AuAg₄CuSn₄ in No. 6; PBEsol; D(E) averaged from about 0.4 eV below to about 0.4 eV above EF: 0.328 states/eV per atom